[mTASK] Sr2CaMgZn2N4 (Amm2): CBM effective mass = 0.37 m_e